| Crystal | Theory | Remark | Result |
|---|---|---|---|
| amorphous Zr75Ni25 | r²SCAN | a learned potential made the glass | constant-volume specific heat (harmonic approximation, 500 K) 0.296 J g⁻¹ K⁻¹; constant-volume specific heat (harmonic approximation, 600 K) 0.297 J g⁻¹ K⁻¹ |
| amorphous silicon aluminum oxynitride (Si₀.₅₃Al₀.₄₇O₁.₅₈₆N₀.₁₁₉) | r²SCAN+rVV10 | a learned potential made the glass | constant-volume specific heat (harmonic approximation, 500 K) 0.989 J g⁻¹ K⁻¹; constant-volume specific heat (harmonic approximation, 600 K) 1.05 J g⁻¹ K⁻¹ |
| a-Sn₀.₅₇Zn₀.₂Ga₀.₁₄Al₀.₀₉O₁.₆₉ | r²SCAN+rVV10 | a learned potential made the glass | constant-volume specific heat (harmonic approximation, 100 K) 0.174 J g⁻¹ K⁻¹; constant-volume specific heat (harmonic approximation, 150 K) 0.260 J g⁻¹ K⁻¹; constant-volume specific heat (harmonic approximation, 200 K) 0.328 J g⁻¹ K⁻¹; constant-volume specific heat (harmonic approximation, 250 K) 0.379 J g⁻¹ K⁻¹; constant-volume specific heat (harmonic approximation, 300 K) 0.418 J g⁻¹ K⁻¹; constant-volume specific heat (harmonic approximation, 400 K) 0.467 J g⁻¹ K⁻¹ |
| amorphous Si86Ca14 oxynitride with 59% N | r²SCAN+rVV10 | a learned potential made the glass | constant-volume specific heat (harmonic approximation, 500 K) 0.937 J g⁻¹ K⁻¹; constant-volume specific heat (harmonic approximation, 600 K) 1.00 J g⁻¹ K⁻¹ |
| a-Hf₀.₈La₀.₂O₁.₉ | r²SCAN+rVV10 | a learned potential made the glass | constant-volume specific heat (harmonic approximation, 500 K) 0.325 J g⁻¹ K⁻¹; constant-volume specific heat (harmonic approximation, 600 K) 0.335 J g⁻¹ K⁻¹ |
| a-Se₀.₆₂Sb₀.₃₁Ge₀.₀₇ | r²SCAN+rVV10 | a learned potential made the glass | constant-volume specific heat (harmonic approximation, 500 K) 0.268 J g⁻¹ K⁻¹; constant-volume specific heat (harmonic approximation, 600 K) 0.269 J g⁻¹ K⁻¹ |
| a-Al₀.₄₁Si₀.₃₅Ba₀.₂₄O₁.₅₅ | r²SCAN+rVV10 | a learned potential made the glass | constant-volume specific heat (harmonic approximation, 500 K) 0.673 J g⁻¹ K⁻¹; constant-volume specific heat (harmonic approximation, 600 K) 0.708 J g⁻¹ K⁻¹ |
| a-Te₀.₈₂Si₀.₁₂Se₀.₀₆ | r²SCAN+rVV10 | a learned potential made the glass | constant-volume specific heat (harmonic approximation, 500 K) 0.218 J g⁻¹ K⁻¹; constant-volume specific heat (harmonic approximation, 600 K) 0.219 J g⁻¹ K⁻¹ |
| amorphous Ti53Nb37La10 oxide | r²SCAN+rVV10 | a learned potential made the glass | constant-volume specific heat (harmonic approximation, 500 K) 0.640 J g⁻¹ K⁻¹; constant-volume specific heat (harmonic approximation, 600 K) 0.663 J g⁻¹ K⁻¹ |
| a-Si₀.₄₁B₀.₃₄Li₀.₂₅O₁.₄₆ | r²SCAN+rVV10 | a learned potential made the glass | constant-volume specific heat (harmonic approximation, 500 K) 1.17 J g⁻¹ K⁻¹; constant-volume specific heat (harmonic approximation, 600 K) 1.25 J g⁻¹ K⁻¹ |
| a-Hf₀.₆₇Si₀.₁₄Ba₀.₁₃Al₀.₀₆O₁.₈₄ | r²SCAN+rVV10 | a learned potential made the glass | constant-volume specific heat (harmonic approximation, 500 K) 0.361 J g⁻¹ K⁻¹; constant-volume specific heat (harmonic approximation, 600 K) 0.374 J g⁻¹ K⁻¹ |
| Fe₀.₈₅B₀.₁Co₀.₀₅ metallic glass | r²SCAN | a learned potential made the glass | constant-volume specific heat (harmonic approximation, 100 K) 0.238 J g⁻¹ K⁻¹; constant-volume specific heat (harmonic approximation, 150 K) 0.331 J g⁻¹ K⁻¹; constant-volume specific heat (harmonic approximation, 200 K) 0.383 J g⁻¹ K⁻¹; constant-volume specific heat (harmonic approximation, 250 K) 0.414 J g⁻¹ K⁻¹; constant-volume specific heat (harmonic approximation, 300 K) 0.433 J g⁻¹ K⁻¹; constant-volume specific heat (harmonic approximation, 400 K) 0.454 J g⁻¹ K⁻¹ |